Simulation summary

Task: estimate the DD-RSH-CAM result for monoclinic C₂H₃AgClN (space group P2₁/m) (at 3 GPa).
Answer: computed lowest direct bandgap 5.661 eV

Q: What does r2SCAN+D3(BJ) give for monoclinic ZrTeSe₄ (space group C2/m)?
A: The a-axis lattice constant is 13.97 Å, the unit-cell parameter b is 3.852 Å, the cell parameter along the c axis is 6.817 Å, the volumetric mass density is 5.521 g/cm3, the mean distance to the closest neighbouring atom is 2.719 Å and the interaxial angle β in the conventional cell is 118.7 degrees.

Task: estimate the PBEsol result for tetragonal Ta₂Mo (space group P4/mmm).
Answer: electrical resistivity at 300 K 10.8 μΩ-cm

Task: estimate the LAK result for Rb2CaCl2I2 (space group I4/mmm).
Answer: effective mass of electrons 0.35 m0

Q: What does LDA give for tetragonal potassium sulphate (K₂SO₄) (space group I4/mmm) (remark: doubtful: it includes the strain energy of another functional's geometry)?
A: The formation enthalpy is -1.39 eV per atom.
Measurements on K2SO4 (orthorhombic, Pnma) find a formation enthalpy of -1438 kJ/mol.

Task: estimate the SevenNet-0 (machine-learned potential) result for trigonal Ti₅VCN₅ (space group P3m1).
Answer: shear modulus (VRH average) 120.7 GPa, polycrystalline Young's modulus (Hill) 314.0 GPa, C11 417.3 GPa, C12 169.2 GPa, C13 198.1 GPa and C33 395.4 GPa

Q: What does PET-MAD-S 1.6 (machine-learned potential) give for rhombohedral SnSi₄Ge₅ (space group R3m) (remark: without LO-TO splitting)?
A: The maximum zone-center phonon frequency (no LO-TO splitting) is 406 cm-1.

Q: What does PBEsol give for antifluorite lithium polonide?
A: The mean clamped-ion dielectric constant is 5.944, the polarization-averaged long-wavelength refractive index is 2.438 and the birefringence (n_e − n_o) is 0.000.

Task: estimate the MACE-MPA-0 (machine-learned potential) result for La4Cu3Ge (space group Pmm2).
Answer: Debye characteristic temperature from elastic data 139.2 K

Task: estimate the PET-OMat-S+D3(BJ) (machine-learned potential) result for COSe (space group R3m).
Answer: lowest zone-center optical phonon frequency (negative if imaginary) 98.78 cm-1

Task: estimate the r2SCAN result for tetragonal TaHfW₃ (space group I4mm).
Answer: average volume per atom 17.2 Å^3/atom

Q: What does HSE12s+SOC give for tetragonal Hf₃Si₂ (space group P4/mbm)?
A: The computed energy gap is 0.00 eV.

Task: estimate the optPBE-vdW result for rock-salt titanium mononitride (+1.5% (001) biaxial strain, out-of-plane dimension fixed).
Answer: computed energy gap 0.00 eV
In the lab, unstrained TiN (rock-salt (B1), Fm-3m) shows a band gap of 0 eV (a metal, no gap).

Task: estimate the HSE06 result for orthorhombic Fe₆Al₃VSi₂ (space group Cmmm) (remark: without LO-TO splitting).
Answer: maximum zone-center phonon frequency (no LO-TO splitting) 438 cm-1

Q: What does r2SCAN give for TiNi2Ge (space group P63/mmc)?
A: The computed energy gap is 0.00 eV.

Q: What does MACE-MPA-0 (machine-learned potential) give for hexagonal Nb₂RuAl₃ (space group P6₃/mmc) (remark: without LO-TO splitting)?
A: The maximum zone-center phonon frequency (no LO-TO splitting) is 424 cm-1.

Q: What does mBEEF give for tetragonal K₃CdH₅ (space group I4/mcm)?
A: The hole conductivity effective mass (directional harmonic mean) is 3.101 m0.

Q: What does r2SCAN give for tetragonal Nb₅Ru (space group P4/mmm) (-0.8% [100] uniaxial strain)?
A: The lowest zone-center optical phonon frequency (negative if imaginary) is 78.62 cm-1.

Q: What does HSEsol+SOC give for Cs2AuCdI (space group P4/nmm) (at 6 GPa)?
A: The computed energy gap is 0.00 eV.

Q: What does PET-OMAD-S (machine-learned potential) give for cubic SiC₂N₄ (space group Pn-3m) (at 4 GPa)?
A: The average volume per atom is 20.5 Å^3/atom.

Task: estimate the M06-2X result for rhombohedral CdAlPSe (space group R3m).
Answer: computed lowest direct bandgap 4.646 eV

Task: estimate the SevenNet-l3i5 (machine-learned potential) result for B1 scandium monoselenide (+1.5% (110) biaxial strain, out-of-plane dimension fixed) (remark: without LO-TO splitting).
Answer: maximum zone-center phonon frequency (no LO-TO splitting) 220 cm-1

Task: estimate the HSE06+D3(BJ) result for N4S5 (space group P21).
Answer: computed energy gap 1.66 eV

Q: What does PBEsol give for cubic FrCsPb₂F₆ (space group Fm-3m) (-2.4% (111) biaxial strain, out-of-plane dimension fixed) (remark: without LO-TO splitting)?
A: The maximum zone-center phonon frequency (no LO-TO splitting) is 452 cm-1.

Task: estimate the LDA+SOC result for tetragonal ZrZnPb₂ (space group P4/mmm) (at 1.5 GPa).
Answer: DOS near E_F (about ±0.2 eV) 0.678 states/eV per atom

Q: What does HSE06 give for tetragonal strontium thioaluminate (SrAl₂S₄) (space group I422) (lattice parameters set to BaAl₂S₄ values)?
A: The mean distance to the closest neighbouring atom is 2.414 Å and the average of the 8 shortest interatomic distances from the Sr site is 3.303 Å.

Q: What does PBEsol give for rhombohedral In₂Sc₂AlN₅ (space group R3m)?
A: The lowest zone-center optical phonon frequency (negative if imaginary) is 92.62 cm-1.

Q: What does GW (G₀W₀@PBE) give for BeZn4SSe4 (space group R3m)?
A: The computed lowest direct bandgap is 2.795 eV.

Q: What does LDA give for tetragonal TiZn₂Si (space group P4/mmm) (+2% (001) biaxial strain, out-of-plane dimension fixed)?
A: The computed energy gap is 0.00 eV.

Q: What does PBEsol give for rhombohedral Cu₂AlBiO₆ (space group R3)?
A: The magnetic moment per atom is 0.20 μB/atom.

Q: What does r2SCAN give for rhombohedral Sn₄STe₃ (space group R-3m) (+2% [11-20] uniaxial strain)?
A: The total energy per atom referenced to zero strain is 1.737 meV atom⁻¹ and the uniaxial stress (tension positive) is 0.962 GPa.

Task: estimate the PBEsol result for monoclinic Ca₂ZnO₂I₂ (space group C2/m).
Answer: computed energy gap 3.01 eV